Computed values

| compound | symmetry | case | method | average frequency-normalised phonon linewidth at 300 K (Boltzmann transport, r2SCAN) [%] |
|---|---|---|---|---|
| Ca3Ga2Si3O12 | Ia-3d | - | Boltzmann equation in r2SCAN | 1.1 |
| cesium strontium beryllium iodide (Cs$_{2}$SrBeI$_{6}$) | Cmc2$_{1}$, No. 36 | temperature: 300 | Boltzmann equation in r2SCAN | 8.9 |
| cesium sodium tantalum oxide (Cs$_{2}$NaTaO$_{4}$) | P2$_{1}$/m, No. 11 | temperature: 300 | Boltzmann equation in r2SCAN | 13.2 |